Simulation summary

Al3RhMg2 (space group No. 194), neutral magnesium vacancy (VMg), 36-atom simulation cell; DFT-LDA; density of states within about 0.4 eV of the Fermi level: 0.418 states/eV per atom